{"compound": "ZnMg3SeTe2S", "space_group": "Pm", "method": "GGA-PBEsol", "static k value": 8.7}
{"compound": "BaSe3", "space_group": "Pc", "method": "r²SCAN", "remark": "doubtful: it relaxed to a cell whose proportions differ from the given one's by over 8%", "static k value": 10.2}
{"compound": "Fr2CsH3", "space_group": "I4/mmm", "system": "in the Fr2RbH3 lattice", "method": "r²SCAN", "static k value": 9.2}
{"compound": "ScAsSe3", "space_group": "P21/m", "method": "GGA-PBEsol", "remark": "doubtful", "static k value": 54.2}
{"compound": "CdGaAlSSe3", "space_group": "P1", "method": "GGA-PBEsol", "static k value": 9.7}
{"compound": "LiTaF6", "space_group": "Fm-3m", "system": "in the LiVF6 lattice", "method": "GGA-PBEsol", "static k value": 5.2}
{"compound": "In2Al3P4As", "space_group": "Imm2", "method": "r²SCAN", "static k value": 10.9}
{"compound": "Li2LaYTe4", "space_group": "P2/m", "method": "GGA-PBEsol", "remark": "doubtful", "static k value": 20.7}
{"compound": "ZnSiPSb", "space_group": "Cc", "system": "-0.75% equibiaxial strain in (001)", "method": "GGA-PBEsol", "remark": "doubtful", "static k value": 15.7}
{"compound": "Cs2AsCl5", "space_group": "I4mm", "system": "on the lattice of Fr2AsCl5", "method": "GGA-PBEsol", "static k value": 7.5}
{"compound": "SrCa2Te3", "space_group": "P-3m1", "method": "GAM", "static k value": 14.7}
{"compound": "CdPbF6", "space_group": "R-3", "system": "in the ZnPbF6 lattice", "method": "GGA-PBEsol", "static k value": 8.4}
{"compound": "FrAlTe2", "space_group": "P63/mmc", "method": "r²SCAN", "static k value": 14.5}
{"compound": "KSr2O6I", "space_group": "R-3", "system": "+0.75% biaxial strain in the (11-20) plane", "method": "GGA-PBEsol", "static k value": 10.4}
{"compound": "BaGaNbO5", "space_group": "C2/c", "method": "GGA-PBEsol", "static k value": 68.1}
{"compound": "Ag3InGa2S6", "space_group": "C2/m", "method": "r²SCAN", "static k value": 11.8}